DFT results

Task: estimate the r2SCAN+D3(BJ) result for orthorhombic MgScWO4 in Imma, #74.
Answer: ΔHf -2.68 eV per atom